First-principles data

monoclinic SnSr3I2 [C2/c, monoclinic]; AMSET without the carriers' screening of phonons (r2SCAN's bands fitted to HSE06's, with spin-orbit coupling); share of polar phonons in the pure crystal's scattering of electrons at 900 K 95 %; ratio of the best axis's peak power factor with electrons at 900 K by AMSET to the worst axis's at that doping 1.2; peak power factor with electrons at 900 K by AMSET along the best axis 17.8 μW/(cm K²); conductivity with 10¹⁹ electrons per cm³ at 900 K by AMSET 29 S/cm; mobility with 10¹⁹ electrons per cm³ at 900 K by AMSET 17 cm²/(V s)
monoclinic SnGa4O8 [C2/m, monoclinic]; AMSET without the carriers' screening of phonons (r2SCAN's bands fitted to HSE06's, with spin-orbit coupling); share of polar phonons in the pure crystal's scattering of electrons at 900 K 98 %; ratio of the best axis's peak power factor with electrons at 900 K by AMSET to the worst axis's at that doping 1.2; peak power factor with electrons at 900 K by AMSET along the best axis 2.7 μW/(cm K²); conductivity with 10¹⁹ electrons per cm³ at 900 K by AMSET 23 S/cm; mobility with 10¹⁹ electrons per cm³ at 900 K by AMSET 15 cm²/(V s)
monoclinic Cu2Sr4O7 [P21/c, monoclinic]; AMSET without the carriers' screening of phonons (r2SCAN's bands fitted to HSE06's, with spin-orbit coupling); share of polar phonons in the pure crystal's scattering of electrons at 900 K 98 %; ratio of the best axis's peak power factor with electrons at 900 K by AMSET to the worst axis's at that doping 2.7; peak power factor with electrons at 900 K by AMSET along the best axis 0.9 μW/(cm K²); conductivity with 10¹⁹ electrons per cm³ at 900 K by AMSET 0.00 S/cm; mobility with 10¹⁹ electrons per cm³ at 900 K by AMSET 0.0 cm²/(V s)
triclinic Sn5AlNa [P1, triclinic], temperature: 900, bands: hse06, carriers: electrons, doping: 19; AMSET without the carriers' screening of phonons (r2SCAN's bands fitted to HSE06's, with spin-orbit coupling); share of polar phonons in the pure crystal's scattering of electrons at 900 K 85 %; rate at which polar phonons scatter electrons in the pure crystal at 900 K 24.0 per ps; conductivity with 10¹⁹ electrons per cm³ at 900 K by AMSET 470 S/cm; Seebeck coefficient with 10¹⁹ electrons per cm³ at 900 K by AMSET -244 μV/K
cubic HgMg3Se4 [P-43m, cubic]; AMSET without the carriers' screening of phonons (r2SCAN's bands fitted to HSE06's, with spin-orbit coupling); share of polar phonons in the pure crystal's scattering of electrons at 900 K 97 %; ratio of the best axis's peak power factor with electrons at 900 K by AMSET to the worst axis's at that doping 1.0; peak power factor with electrons at 900 K by AMSET along the best axis 3.4 μW/(cm K²); conductivity with 10¹⁹ electrons per cm³ at 900 K by AMSET 52 S/cm; mobility with 10¹⁹ electrons per cm³ at 900 K by AMSET 32 cm²/(V s)
tetragonal Ga12HgCs4Sb6P4 [I-42m, tetragonal]; AMSET without the carriers' screening of phonons (r2SCAN's bands fitted to HSE06's, with spin-orbit coupling); share of polar phonons in the pure crystal's scattering of electrons at 900 K 89 %; ratio of the best axis's peak power factor with electrons at 900 K by AMSET to the worst axis's at that doping 1.2; peak power factor with electrons at 900 K by AMSET along the best axis 44.4 μW/(cm K²); conductivity with 10¹⁹ electrons per cm³ at 900 K by AMSET 71 S/cm; mobility with 10¹⁹ electrons per cm³ at 900 K by AMSET 44 cm²/(V s)
monoclinic ZnAs2 [P21/c, monoclinic], temperature: 900, bands: hse06, carriers: electrons, doping: 19; AMSET without the carriers' screening of phonons (r2SCAN's bands fitted to HSE06's, with spin-orbit coupling); share of polar phonons in the pure crystal's scattering of electrons at 900 K 87 %; rate at which polar phonons scatter electrons in the pure crystal at 900 K 36.2 per ps; conductivity with 10¹⁹ electrons per cm³ at 900 K by AMSET 149 S/cm; Seebeck coefficient with 10¹⁹ electrons per cm³ at 900 K by AMSET -316 μV/K
tetragonal AlZn2AgTe4 [I-42m, tetragonal], temperature: 900, bands: hse06, carriers: electrons, doping: 19; AMSET without the carriers' screening of phonons (r2SCAN's bands fitted to HSE06's, with spin-orbit coupling); share of polar phonons in the pure crystal's scattering of electrons at 900 K 91 %; rate at which polar phonons scatter electrons in the pure crystal at 900 K 76.5 per ps; conductivity with 10¹⁹ electrons per cm³ at 900 K by AMSET 144 S/cm; Seebeck coefficient with 10¹⁹ electrons per cm³ at 900 K by AMSET -209 μV/K